formula  space group  method  energy above hull (E_hull) [meV/atom]  cohesive energy [eV per atom]  crystallographic density D_x [g/cm3]  E_form (SOC) [eV per atom]
Li2TlBiBr6  R-3  r2SCAN+rVV10  33  2.90  4.63  -1.137